DFT results

Ru (P6₃/mmc), ordered alloy with Ir substituting for 1 of 16 Ru atoms, Ru₁₅Ir (P6̄m2), uncharged cell, stretched in the [0001] direction with all other strains free to relax by r²SCAN → strain energy at 1% tensile strain 2.4 meV/atom, strain energy at 2.5% tensile strain 14.7 meV/atom, strain energy at 5% tensile strain 56.7 meV/atom, strain energy at 7.5% tensile strain 122.1 meV/atom, strain energy at 8.8% tensile strain 162.1 meV/atom, strain energy at 10% tensile strain 205.5 meV/atom
hexagonal La₂O₃, complex of F replacing O and an O vacancy defect, global-minimum configuration found for each charge state by HSE (remark: the spin is unsure; not checked against measurements) → (2-/-) CTL above the VBM 4.92 eV, pressure coefficient of the energy separation from the VBM up to the (-1/-2) level 20 meV/GPa, shift per unit pressure of the (-1/-2) trap depth measured from the conduction band edge, EC − ET -15 meV/GPa
C-type Y₂O₃, Bi replacing Y, charge +1, spin 1/2, on the Y site with 6 O at a mean 2.28 Å, about S6 symmetry, nucleus: O with 4 Y at 2.24 to 2.33 Å, 4.7 Å from the atom with the most spin, mean of 6 alike by PBEsol on HSE06 geometries (remark: this charge is never the stable one) → isotropic ¹⁷O HFCC -1.29 MHz, anisotropic part b of the ¹⁷O hyperfine interaction (A∥ = a_iso + 2b) -1.09 MHz, nuclear quadrupole coupling constant of ¹⁷O -0.81 MHz, site spin magnetisation (Voronoi-cell integration) 0.007 electrons
Ga-Zn-O in the amorphous phase (Ga:Zn at. ratio 1:2), Zn atom (neighbours O at 1.89, 1.92, 2.01 and 2.04 Å; nearest metal Zn at 3.01 Å; 2.33 Å from the defect) at interstitial H (charge +1; as a hydroxyl; nearest metals Zn at 2.3 Å, Zn at 2.4 Å, Ga at 2.5 Å, Zn at 2.5 Å and Zn at 2.5 Å) by LAK on r2SCAN geometries (remark: such values missed their lab check; a learned potential made the glass) → ⁶⁷Zn quadrupole coupling C_Q (eQV_zz/h) -20.7 MHz, EFG tensor asymmetry 0.57
monoclinic HfO₂ (P2₁/c), complex of La replacing Hf and Zr replacing Hf, charge 0, spin 1/2, about C1 symmetry, nucleus: Hf with 7 O at 2.00 to 2.29 Å, 2.1 Å from the atom with the most spin by DD-PBE0 on HSE06 geometries → site spin magnetisation (Voronoi-cell integration) -0.012 electrons
oxygen-vacancy–hydrogen complex near the interface of m-HfO₂(001) grown on a-SiO₂, 1.5 Å from interface 1 in m-HfO₂ by r²SCAN (remark: one site in one model; the defect moves or rebonds away from this site; the passivant doesn't stay bonded at the defect; its depth differs with its charge; not checked against measurements) → passivation reaction energy (negative if exothermic) exchanging atoms with H2 molecules (Fermi level at mid-gap of monoclinic HfO2) 0.35 eV
H-terminated Si(110) (one H per surface Si) after addition of 3.2 HCl per nm², recoil ejection of SiHCl2 from the surface, COM kick to SiHCl₂ along the outward normal, E_recoil = 5.125 eV, 1 Si-Si bond to slab, group's Si at depth 1.43 Å from topmost atom, A_cell = 1.25 nm², T = 0 K, one run by r2SCAN molecular dynamics → displacement of the most displaced slab atom as the departing SiHCl₂ clears the surface 1.24 Å
amorphous In-Ga-Zn-O (In:Ga:Zn = 2:1:3), O atom (bonded to 1 Ga and 2 Zn; 3.58 Å from the defect) at interstitial H (charge -1; as H on metal; nearest metals Zn at 1.5 Å, Zn at 1.8 Å, Zn at 1.9 Å, Zn at 2.9 Å and Zn at 3.4 Å) by r²SCAN (remark: such values missed their lab check; a learned potential made the glass; usually not the lowest form at this charge; includes a lasting rearrangement of the glass) → C_Q(¹⁷O) 4.14 MHz, EFG tensor asymmetry 0.58
clean W(110), one impact of a neutral 25 eV Ne atom, normal incidence, impact parameters 0.87 Å to top-layer W and 0.84 Å to W at depth 2.1 Å, slab at 0 K, depth measured from the topmost host atom, positive inward by r2SCAN molecular dynamics (remark: one trajectory, not a mean) → nearest-neighbor distance dNN of the projectile at 25.1 fs 1.77 Å, nearest-neighbor distance dNN of the projectile at 30.9 fs 1.87 Å, nearest-neighbor distance dNN of the projectile at 41.6 fs 2.25 Å, nearest-neighbor distance dNN of the projectile at 51.4 fs 2.99 Å, nearest-neighbor distance dNN of the projectile at 56.3 fs 3.28 Å, nearest-neighbor distance dNN of the projectile at 65.9 fs 4.10 Å
the gas-phase silylation CuI + Si2Cl6 → Cu(SiCl3) + SiCl3I by ωB97M-V//ωB97X-D3(BJ) (remark: not checked against measurements) → molar reaction enthalpy ΔrH at T = 298 K 20.5 kJ mol⁻¹, reaction Gibbs free energy (T = 100 °C, p = 1 bar) 11.7 kJ mol⁻¹, reaction Gibbs free energy (T = 200 °C, p = 1 bar) 8.6 kJ mol⁻¹, reaction Gibbs free energy (T = 300 °C, p = 1 bar) 5.5 kJ mol⁻¹, reaction Gibbs free energy (T = 400 °C, p = 1 bar) 2.3 kJ mol⁻¹
amorphous phase of ZrO₂, reaction Zr-O + CH3OH → Zr-OCH3 + H-O of one molecule with one Zr-O bond, for one 2.18 Å Zr–O bond giving a low product, where the attacked Zr has 6 O nearest neighbours and the leaving O has 4 Zr at 100°, 103° and 106° to the bond by PBE0-D3(BJ) on r2SCAN+rVV10 geometries (remark: not checked against measurements; a learned potential made the glass; other bonds change too; the search is unsure in glasses with a metal) → pre-reactive complex energy relative to the separated reactants (free molecule and empty glass) 0.38 eV
alpha-quartz SiO2 (P3221), S on O's site next to a vacancy of O, charge -1, spin 1/2, about C1 symmetry, nucleus: Si with 4 O at 1.58 to 1.62 Å, 5.18 Å from the atom with the most spin by DD-PBE0 on HSE06 geometries (remark: a lower, rearranged state exists; the isotropic part lacks core polarization) → isotropic hyperfine constant a(²⁹Si) -15.4 MHz, ²⁹Si dipolar hyperfine coupling T (A∥ = a_iso + 2T) -1.26 MHz
aqueous H₂O₂ oxidation of the Ge-Si bond in a Ge(OSiH₃)(SiH₃)₂-SiH₃ cluster representing SiGe with a native oxide layer, 3 additional explicit water molecules, 1 M etchant, stepwise oxidation by ωB97M-V/C-PCM//B3LYP-D4 (remark: this method missed its lab check; the change with temperature is unreliable; ωB97M-V's barriers for Ge and SiGe are far above those from measured etch rates) → log₁₀(k_TST/s⁻¹) per bond (80 °C, [etchant] = 1 M) -4.0
an extra Ni atom in amorphous GeSe, mean over cells' lowest sites by HSE06 on r2SCAN geometries (remark: not checked against measurements; a learned potential made the glass; charge or spin leaves the guest in some cells) → (+/2+) CTL above the VBM 0.30 eV, (0/+) CTL above the VBM 0.56 eV
aqueous-phase deprotonation [Y(HSO₄)(H₂O)₈]²⁺ → [Y(SO₄)(H₂O)₇]⁺ + H⁺ + H₂O, ligand, in any protonation state: sulfate by LC-ωPBE-D3(BJ)/SMD//B3LYP-D4 with no outer waters and a literature proton hydration energy (remark: the same calculation in ωB97M-V/SMD missed its lab check; the method's mean absolute error on like measurements is 4.1 log units) → pKa (25 °C) -6.2
(2×1) Ge(100) with I on every dimer atom, one each, etch step (*Ge)2(*GeI)GeI + I(g) → (*Ge)2GeI2 + *GeI• (I• breaking the Ge-Ge dimer bond), surface area of 1.28 nm² per cell by rev-vdW-DF2//r2SCAN+rVV10 (remark: not checked against measurements; without the halogen atom's spin-orbit coupling) → pre-reaction adsorption energy, negative for a bound state -0.68 eV